{"compound": "Ti3Cu4In", "space_group": "P4/mmm", "method": "r2SCAN", "unscreened plasma frequency [eV]": 3.49, "root-mean-square Fermi velocity [×10⁵ m/s]": 3.51, "ρ_0 × λ [×10⁻¹⁶ Ω m²]": 15.2, "lowest Drude plasma frequency [eV]": 2.84, "ħω_p (max) [eV]": 3.78, "resistivity–mean free path product along the best axis [×10⁻¹⁶ Ω m²]": 13.2}
{"compound": "SrMg2Ir", "space_group": "Cmcm", "method": "r2SCAN", "unscreened plasma frequency [eV]": 3.97, "root-mean-square Fermi velocity [×10⁵ m/s]": 5.43, "ρ_0 × λ [×10⁻¹⁶ Ω m²]": 18.6, "lowest Drude plasma frequency [eV]": 3.56, "ħω_p (max) [eV]": 4.48, "resistivity–mean free path product along the best axis [×10⁻¹⁶ Ω m²]": 16.6}
{"compound": "Ca2NiIn8", "space_group": "P4/mmm", "method": "r2SCAN", "unscreened plasma frequency [eV]": 5.23, "root-mean-square Fermi velocity [×10⁵ m/s]": 7.72, "ρ_0 × λ [×10⁻¹⁶ Ω m²]": 15.1, "lowest Drude plasma frequency [eV]": 4.34, "ħω_p (max) [eV]": 5.63, "resistivity–mean free path product along the best axis [×10⁻¹⁶ Ω m²]": 13.5}
{"compound": "ScHfNi4Ga2", "space_group": "P-6m2", "method": "r2SCAN", "unscreened plasma frequency [eV]": 4.41, "root-mean-square Fermi velocity [×10⁵ m/s]": 4.05, "ρ_0 × λ [×10⁻¹⁶ Ω m²]": 10.9, "lowest Drude plasma frequency [eV]": 3.17, "ħω_p (max) [eV]": 4.91, "resistivity–mean free path product along the best axis [×10⁻¹⁶ Ω m²]": 8.95}
{"compound": "Sr2LaPd4Ge4", "space_group": "Immm", "method": "r2SCAN", "unscreened plasma frequency [eV]": 3.72, "root-mean-square Fermi velocity [×10⁵ m/s]": 5.01, "ρ_0 × λ [×10⁻¹⁶ Ω m²]": 18.7, "lowest Drude plasma frequency [eV]": 2.19, "ħω_p (max) [eV]": 4.35, "resistivity–mean free path product along the best axis [×10⁻¹⁶ Ω m²]": 13.5}
{"compound": "SrAg3Co4O12", "space_group": "Im-3", "method": "r2SCAN+U", "unscreened plasma frequency [eV]": 2.87, "root-mean-square Fermi velocity [×10⁵ m/s]": 5.22, "ρ_0 × λ [×10⁻¹⁶ Ω m²]": 31.9, "current spin polarization [%]": 100}
{"compound": "MoRh4Ir", "space_group": "Cmmm", "method": "r2SCAN", "unscreened plasma frequency [eV]": 5.57, "root-mean-square Fermi velocity [×10⁵ m/s]": 4.70, "ρ_0 × λ [×10⁻¹⁶ Ω m²]": 8.19, "lowest Drude plasma frequency [eV]": 4.76, "ħω_p (max) [eV]": 6.16, "resistivity–mean free path product along the best axis [×10⁻¹⁶ Ω m²]": 6.79}
{"compound": "Sc2Ni3Si5", "space_group": "Cmc21", "method": "r2SCAN", "unscreened plasma frequency [eV]": 1.97, "root-mean-square Fermi velocity [×10⁵ m/s]": 2.68, "ρ_0 × λ [×10⁻¹⁶ Ω m²]": 39.9, "lowest Drude plasma frequency [eV]": 0.79, "ħω_p (max) [eV]": 2.42, "resistivity–mean free path product along the best axis [×10⁻¹⁶ Ω m²]": 23.7}
{"compound": "Sr3ZnIn", "space_group": "Cmcm", "method": "r2SCAN", "unscreened plasma frequency [eV]": 2.48, "root-mean-square Fermi velocity [×10⁵ m/s]": 3.58, "ρ_0 × λ [×10⁻¹⁶ Ω m²]": 32.5, "lowest Drude plasma frequency [eV]": 2.30, "ħω_p (max) [eV]": 2.74, "resistivity–mean free path product along the best axis [×10⁻¹⁶ Ω m²]": 29.2}
{"compound": "Ba2RhAuZn6", "space_group": "Fm-3m", "method": "r2SCAN", "unscreened plasma frequency [eV]": 2.53, "root-mean-square Fermi velocity [×10⁵ m/s]": 3.78, "ρ_0 × λ [×10⁻¹⁶ Ω m²]": 35.1}
{"compound": "NbFeSn", "space_group": "F-43m", "method": "r2SCAN", "unscreened plasma frequency [eV]": 3.41, "root-mean-square Fermi velocity [×10⁵ m/s]": 4.86, "ρ_0 × λ [×10⁻¹⁶ Ω m²]": 21.1, "current spin polarization [%]": -100}
{"compound": "Ti3Zn3C", "space_group": "Fd-3m", "method": "r2SCAN", "unscreened plasma frequency [eV]": 1.89, "root-mean-square Fermi velocity [×10⁵ m/s]": 1.93, "ρ_0 × λ [×10⁻¹⁶ Ω m²]": 28.7, "current spin polarization [%]": 34}
{"compound": "CaMgAu4Zn2", "space_group": "R-3m", "method": "r2SCAN", "unscreened plasma frequency [eV]": 6.50, "root-mean-square Fermi velocity [×10⁵ m/s]": 9.96, "ρ_0 × λ [×10⁻¹⁶ Ω m²]": 12.1, "lowest Drude plasma frequency [eV]": 4.79, "ħω_p (max) [eV]": 7.20, "resistivity–mean free path product along the best axis [×10⁻¹⁶ Ω m²]": 10.1}
{"compound": "CsAu3Si", "space_group": "C2/m", "method": "r2SCAN", "unscreened plasma frequency [eV]": 3.12, "root-mean-square Fermi velocity [×10⁵ m/s]": 6.66, "ρ_0 × λ [×10⁻¹⁶ Ω m²]": 36.2, "lowest Drude plasma frequency [eV]": 1.55, "ħω_p (max) [eV]": 4.41, "resistivity–mean free path product along the best axis [×10⁻¹⁶ Ω m²]": 20.2}
{"compound": "BaSrZn10", "space_group": "Pmmm", "method": "r2SCAN", "unscreened plasma frequency [eV]": 5.07, "root-mean-square Fermi velocity [×10⁵ m/s]": 7.24, "ρ_0 × λ [×10⁻¹⁶ Ω m²]": 15.0, "lowest Drude plasma frequency [eV]": 4.15, "ħω_p (max) [eV]": 6.17, "resistivity–mean free path product along the best axis [×10⁻¹⁶ Ω m²]": 10.7}
{"compound": "Sc2Ti3Si4", "space_group": "P21/c", "method": "r2SCAN", "unscreened plasma frequency [eV]": 2.15, "root-mean-square Fermi velocity [×10⁵ m/s]": 2.04, "ρ_0 × λ [×10⁻¹⁶ Ω m²]": 23.2, "lowest Drude plasma frequency [eV]": 1.98, "ħω_p (max) [eV]": 2.24, "resistivity–mean free path product along the best axis [×10⁻¹⁶ Ω m²]": 21.5}